When As on Ga's site next to O on As's site in zinc-blende GaAs [F-43m] (charge 0, spin 1/2, about C3v symmetry, nucleus: As with 3 Ga at 2.45 to 2.48 Å and 1 As at 2.49 Å, 2.49 Å from the atom with the most spin, mean of 3 alike) is calculated with PBEsol on HSE06 geometries (remark: this charge is never the stable one; the cell is far too small for this state; the isotropic part lacks core polarization; in a test radical the isotropic part was over 25% off the all-electron value), the A_iso(⁷⁵As) is 104 MHz and the ⁷⁵As anisotropic HFCC (A∥ − A_iso)/2 is 5.33 MHz.